Calculated properties

At the r2SCAN+rVV10 with HSE06 band edges level, rhombohedral KErS2(0001) deposited on cubic SrF2(111) (remark: 4f levels left out) shows a barrier height for holes going from KErS2 to SrF2 of 5.59 eV and a barrier height for electrons going from SrF2 to KErS2 of -0.278 eV. At the r2SCAN+rVV10 with HSE06 band edges level, cubic SiC2N4(111) deposited on trigonal GaAsO4(0001) shows a barrier height for holes going from SiC2N4 to GaAsO4 of 2.00 eV and a barrier height for electrons going from GaAsO4 to SiC2N4 of 2.26 eV. According to r2SCAN+rVV10 with HSE06 band edges, rhombohedral Ba3Nb2O8(01-12) deposited on cubic Si(100), lattice match 2 has a barrier height for holes going from Ba3Nb2O8 to Si of -2.84 eV and a barrier height for electrons going from Si to Ba3Nb2O8 of 2.24 eV. In experiments on the interface of SiO2 with Ta2O5, the conduction band offset is 3.1 eV (in size, film). According to r2SCAN+rVV10 with HSE06 band edges, monoclinic Ta2O5(100) deposited on SiO2(101) (P41212) has a barrier height for holes going from Ta2O5 to SiO2 of 0.332 eV and a barrier height for electrons going from SiO2 to Ta2O5 of -2.54 eV.